First-principles data

V9Cr4 (R-3m), on the lattice of V9W4 by DFT (r2SCAN) (remark: doubtful) → density of states within about 0.4 eV of the Fermi level 0.854 states/eV per atom, spin polarisation near the Fermi level 20.67 %, largest spin moment on one atom 3.148 μB
platinum copper antimonide Pt6CuSb (P4/mmm, #123), P4/mmm-ordered, unlike-pair fraction 67% by DFT-LDA (remark: doubtful) → density of states within about 0.4 eV of the Fermi level 0.748 states/eV per atom
W-Mo-Al-Co compound W2MoAl7Co (Cm, #8) by r2SCAN+rVV10 → density of states within about 0.4 eV of the Fermi level 0.517 states/eV per atom
Mo-W-Co-Ni compound Mo2WCo5Ni4 (Pmm2, #25) by DFT (PBEsol) → density of states within about 0.4 eV of the Fermi level 1.129 states/eV per atom